Formula	Symmetry	Case	Functional	Remark	Result
Pt	Fm-3m	Rh on Pt's site at the coherent twin boundary on (111)	DFT (r2SCAN)	not checked against measurements	E_seg at the site nearest the fault plane, negative for binding 0.015 eV; E_seg at the most stable site near the fault, negative for binding -0.014 eV
Ti in place of one Al atom in the top plane of the Al-terminated NiAl(100) surface	-	-	r2SCAN+rVV10 on rescaled rev-vdW-DF2 geometries	the same calculation in rev-vdW-DF2 missed its lab check on pure metals	segregation energy relative to the equivalent site 5.7 Å below the surface (negative if this site is favored) -0.24 eV
GaSb	F-43m	O on Sb's site at the antiphase boundary on (110), charge +1	HSE06 on r2SCAN geometries (VASP)	not checked against measurements; the charge may not stay on the guest; may be too low, as whole planes slid	E_seg at the site nearest the fault plane, negative for binding 0.406 eV; E_seg at the most stable site near the fault, negative for binding -0.072 eV
Al₃Sc	Pm-3m	Cu substituting for Sc at the (111) coherent twin boundary, a mirror twin	RPBE on rescaled r2SCAN geometries (VASP)	not checked against measurements; the reference site may not be converged	E_seg at the site nearest the fault plane, negative for binding -0.117 eV; E_seg at the most stable site near the fault, negative for binding -0.186 eV
Au	Fm-3m	Co replacing Au at the peak of the γ-surface path for a 1/6[11-2] displacement on (111)	RPBE on r2SCAN geometries	not checked against measurements	E_seg at the site nearest the fault plane, negative for binding 0.056 eV; E_seg at the most stable site near the fault, negative for binding 0.002 eV
H_Ni in δ-Ni₂Si(100) (Ni-terminated, 0.7 Å below the surface)	-	axes b < a < c, H sits at the side of the vacancy, whose formation is included	RPBE on rescaled rev-vdW-DF2 geometries	the same calculation in rev-vdW-DF2 missed its lab check on pure metals	segregation energy relative to the equivalent site 3.8 Å below the surface (negative if this site is favored) -1.09 eV
Zr substituting for one Ir atom at a depth of 0.6 Å in Si-terminated IrSi(011)	-	axes b < a < c, Zr relaxes off the site	r2SCAN+rVV10 on rescaled rev-vdW-DF2 geometries	the same calculation in rev-vdW-DF2 missed its lab check on pure metals; reference state: a whole plane shifted sideways, so it may depend on the slab's size	segregation energy relative to the equivalent site 3.5 Å below the surface (negative if this site is favored) -0.28 eV
ZrN	Fm-3m	W dopant at an Zr lattice site, cation-plane coherent TB on (111),	DFT (r2SCAN)	not checked against measurements; the reference site may not be converged	E_seg at the site nearest the fault plane, negative for binding 0.039 eV; E_seg at the most stable site near the fault, negative for binding -0.051 eV; change in fault energy per 1% of sites, estimated for a dilute random solid solution -4.4 mJ/m²
I in place of one Ni atom 3.3 Å below the Ni/Si-terminated NiSi(010) surface	-	axes b < a < c	r2SCAN+rVV10 on rescaled rev-vdW-DF2 geometries	the same calculation in rev-vdW-DF2 missed its lab check on pure metals; metastable, as a structure with a displaced host atom lies over 1 eV lower; reference state: metastable, as a structure with a displaced host atom lies lower	segregation energy relative to the equivalent site 5.0 Å below the surface (negative if this site is favored) -0.35 eV
Nb	Im-3m	Fe replacing Nb at the peak of the γ-surface path for a 1/2[1-11] displacement on (110)	RPBE on r2SCAN geometries	not checked against measurements; this method finds another magnetic state	E_seg at the site nearest the fault plane, negative for binding 0.056 eV
single Hf_N substitution 0.8 Å below the N-terminated (10-11) surface of ε-TaN	-	Hf relaxes off the site	BEEF-vdW on rescaled rev-vdW-DF2 geometries	the same calculation in rev-vdW-DF2 missed its lab check on pure metals; reference state: metastable, as a structure with a displaced host atom lies over 1 eV lower	segregation energy relative to the equivalent site 4.8 Å below the surface (negative if this site is favored) -8.55 eV
TiN(100) with Cu in place of one N atom 2.1 Å below the surface	-	-	BEEF-vdW on rescaled rev-vdW-DF2 geometries	the same calculation in rev-vdW-DF2 missed its lab check on pure metals; reference state: run without spin, though it may be magnetic	segregation energy relative to the equivalent site 4.3 Å below the surface (negative if this site is favored) 0.08 eV